Calculations on a dangling-bond center P2O≡In• near the interface between HfO2 and an In-terminated InP(001) substrate (1.0 Å into the InP from interface 2, the lower cation-terminated (001) face of InP against HfO2, Fermi level at the VBM of InP, against H2 molecules) with HISS (remark: one site in one model; the carrier is trapped on other atoms nearby; a charge may be bound only by the small cell; not checked against measurements) yield a defect formation energy from the H-passivated site, charge state 0 of 0.28 eV.